DFT results

r2SCAN+rVV10 run on Be-doped Pbcn HfO2 (3.12 cat.% Be) with compensating O vacancies on 1.56% of O sites, clamped to the polar phase's (111) plane at +2% biaxial strain, in its own lowest orientation, one quasi-random Hf31BeO63 cell finished: effective coordination number of Be = 3.0, average bond length of Be = 1.558 Å, effective coordination number of Hf = 5.8, average bond length of Hf = 2.085 Å, effective coordination number of O = 2.8, average bond length of O = 2.061 Å